First-principles data

Formula, Symmetry, System, Functional, Remark, Result
AgK2LiO2, I4/mmm, -, DFT (PBEsol), -, static permittivity 8.1
Ni6TaHf, P-6m2, -, r²SCAN+rVV10, -, volume 12.1 Å³ per atom
HfRbCsCl4Br2, I-4m2, -, r²SCAN+rVV10, -, theoretical band gap 3.99 eV
Sn2NiSrSi, I4mm, -, DFT (PBEsol), -, lowest optical phonon at the zone centre (negative if imaginary) 99.55 cm⁻¹
Ba2CN2BrI, Cm, at 6 GPa, SOGGA, -, volume 23.5 Å³ per atom
AlScBi2O6, R-3, -, DFT (PBEsol), -, bulk modulus 126 GPa
Zn8S7Se, P3m1, -, HSE06 hybrid DFT, doubtful: it includes the strain energy of another functional's geometry, energy of formation -0.93 eV per atom
Ga3TeSe2, Cm, +1% (001) biaxial strain, PET-OMAD-S+D3(BJ) (machine-learned potential), -, "energy relative to the unstrained cell 1.113 meV/atom; mean in-plane stress, positive in tension 0.702 GPa"
PbCdK2O4, P2/m, -, r2SCAN meta-GGA, -, lowest optical phonon at the zone centre (negative if imaginary) 84.58 cm⁻¹
ScVO4, Cmcm, -, r2SCAN meta-GGA, -, static permittivity 13.4
C7Si, R3m, -, mBEEF, -, theoretical smallest direct gap 3.698 eV
PdMoZr2, P4/mmm, -, r²SCAN+SOC, -, volume 18.5 Å³ per atom
ZrIn2Ga, P4/mmm, -, r2SCAN meta-GGA, -, resistivity from phonons at 300 K (in the basal plane) 19.54 μΩ cm; resistivity from phonons at 300 K (along c) 26.33 μΩ cm; electron-phonon coupling constant λ 0.581; electrons' mean free path at 300 K 7.590 nm
Ge2SSeTe2, P3m1, -, r²SCAN+D3(BJ), -, energy of formation -0.03 eV per atom
PbTa2O6, P4/mmm, -, r²SCAN+rVV10, doubtful, mean electron mass 0.47 electron masses
AgLaSrSe3, Cmcm, -, r2SCAN meta-GGA, -, hole mass (harmonic mean over directions) 0.760 m_e